Simulation summary

Q: What does ωB97X-D3(BJ) give for gaseous AsOBr3⁺ (doublet, cation of: tribromooxoarsenic)?
A: The least positive Hirshfeld spin population of any bromine atom is 0.00 and the maximum Hirshfeld spin population on a single Br atom is 0.08.